DLPNO-CCSD(T)/CBS//B3LYP-D4 plus ωB97M-V/SMD solvation run on silicon–hydrogen bond hydrolysis in Si(OH)F2-H by liquid water, model with 3 extra explicit waters, reacting associatively in pure water (remark: this method missed its lab check) finished: overall free-energy barrier ΔG‡ (25 °C, largest climb from the reactants or any earlier minimum) = 87.1 kJ/mol, log10 of the per-bond transition state theory rate in s⁻¹ at 25 °C in pure H2O = -2.5
r²SCAN-D4/SMD//B3LYP-D4 run on aqueous Sn(OH)3-OSn(OH)3 + H2O2 reaction (Sn–O cleaved, etchant O–O bond preserved, SnO2 cluster model), 3 extra explicit H2O, [etchant] = 1 M, incoming ligand coordinates to the metal first (remark: this method missed its lab check; the metal has fewer neighbors than in many solids, so may react far more easily than its film; the metal may hold too few waters; ωB97M-V's barriers on metals are below measured ones; forms with a further bridge, which can be much lower, were left out) finished: overall free-energy barrier ΔG‡ (25 °C, largest climb from the reactants or any earlier minimum) = 48.9 kJ/mol, common logarithm of the transition-state theory (TST) rate per bond per second in 1 molar etchant at 25 °C = 4.2